crystal & symmetry & theory & remark & result \\
\hline
antimony selenobromide & R3m, No. 160 & SOGGA & doubtful: it includes the strain energy of another functional's geometry & enthalpy of formation -0.47 eV per atom \\
CsRbInGaO4 & I-4, No. 82 & AM05 & - & average electron effective mass 0.35 m_0 \\